Simulation summary

binary-encounter-Bethe (BEB) theory on G0W0 levels//ωB97X-D3(BJ) run on gaseous SiH3(CF3), name: (trifluoromethyl)silane (remark: not checked against measurements) finished: ionization rate constant K_iz for Maxwellian electrons at T_e = 2 eV = 5.2e-17 m³/s, ionization rate constant K_iz for Maxwellian electrons at T_e = 3 eV = 6.9e-16 m³/s, ionization rate constant K_iz for Maxwellian electrons at T_e = 5 eV = 6.6e-15 m³/s, ionization rate constant K_iz for Maxwellian electrons at T_e = 10 eV = 4.6e-14 m³/s
binary-encounter-Bethe (BEB) theory on G0W0 levels//ωB97X-D3(BJ) run on gaseous Cu(OtBu), name: (tert-butoxo)copper (remark: not checked against measurements) finished: ionization rate constant K_iz for Maxwellian electrons at T_e = 2 eV = 4.9e-16 m³/s, ionization rate constant K_iz for Maxwellian electrons at T_e = 3 eV = 3.7e-15 m³/s, ionization rate constant K_iz for Maxwellian electrons at T_e = 5 eV = 2.3e-14 m³/s, ionization rate constant K_iz for Maxwellian electrons at T_e = 10 eV = 1.2e-13 m³/s
binary-encounter-Bethe (BEB) theory on G0W0 levels//ωB97X-D3(BJ) run on gaseous N(OH), name: hydroxonitrogen (remark: not checked against measurements) finished: ionization rate constant K_iz for Maxwellian electrons at T_e = 2 eV = 4.6e-17 m³/s, ionization rate constant K_iz for Maxwellian electrons at T_e = 3 eV = 4.3e-16 m³/s, ionization rate constant K_iz for Maxwellian electrons at T_e = 5 eV = 3.3e-15 m³/s, ionization rate constant K_iz for Maxwellian electrons at T_e = 10 eV = 2e-14 m³/s
binary-encounter-Bethe (BEB) theory on G0W0 levels//ωB97X-D3(BJ) run on gaseous SiCl2(NiPr2), name: dichloro(diisopropylamido)silicon (remark: not checked against measurements) finished: ionization rate constant K_iz for Maxwellian electrons at T_e = 2 eV = 7.4e-16 m³/s, ionization rate constant K_iz for Maxwellian electrons at T_e = 3 eV = 5.9e-15 m³/s, ionization rate constant K_iz for Maxwellian electrons at T_e = 5 eV = 3.9e-14 m³/s, ionization rate constant K_iz for Maxwellian electrons at T_e = 10 eV = 2.1e-13 m³/s
binary-encounter-Bethe (BEB) theory on G0W0 levels//ωB97X-D3(BJ) run on gaseous RuMe4, name: tetramethylruthenium (remark: not checked against measurements) finished: ionization rate constant K_iz for Maxwellian electrons at T_e = 2 eV = 9.9e-16 m³/s, ionization rate constant K_iz for Maxwellian electrons at T_e = 3 eV = 6.4e-15 m³/s, ionization rate constant K_iz for Maxwellian electrons at T_e = 5 eV = 3.5e-14 m³/s, ionization rate constant K_iz for Maxwellian electrons at T_e = 10 eV = 1.6e-13 m³/s
binary-encounter-Bethe (BEB) theory on G0W0 levels//ωB97X-D3(BJ) run on gaseous ZrF4(py), name: tetrafluoro(pyridine)zirconium (remark: not checked against measurements) finished: ionization rate constant K_iz for Maxwellian electrons at T_e = 2 eV = 2e-16 m³/s, ionization rate constant K_iz for Maxwellian electrons at T_e = 3 eV = 2.2e-15 m³/s, ionization rate constant K_iz for Maxwellian electrons at T_e = 5 eV = 1.8e-14 m³/s, ionization rate constant K_iz for Maxwellian electrons at T_e = 10 eV = 1.1e-13 m³/s
binary-encounter-Bethe (BEB) theory on G0W0 levels//ωB97X-D3(BJ) run on gaseous WO2I, name: iododioxotungsten (remark: not checked against measurements) finished: ionization rate constant K_iz for Maxwellian electrons at T_e = 2 eV = 3.2e-16 m³/s, ionization rate constant K_iz for Maxwellian electrons at T_e = 3 eV = 2.8e-15 m³/s, ionization rate constant K_iz for Maxwellian electrons at T_e = 5 eV = 1.8e-14 m³/s, ionization rate constant K_iz for Maxwellian electrons at T_e = 10 eV = 9.1e-14 m³/s
binary-encounter-Bethe (BEB) theory on G0W0 levels//ωB97X-D3(BJ) run on gaseous HfCp2(OMe)2, name: bis(cyclopentadienyl)dimethoxohafnium (remark: not checked against measurements) finished: ionization rate constant K_iz for Maxwellian electrons at T_e = 2 eV = 1.5e-15 m³/s, ionization rate constant K_iz for Maxwellian electrons at T_e = 3 eV = 1e-14 m³/s, ionization rate constant K_iz for Maxwellian electrons at T_e = 5 eV = 5.8e-14 m³/s, ionization rate constant K_iz for Maxwellian electrons at T_e = 10 eV = 2.8e-13 m³/s